| Compound | Space group | Method | Theoretical band gap [eV] |
|---|---|---|---|
| Zr2TiSi2 | P4/mbm, #127 | HSE06 hybrid DFT | 0.00 |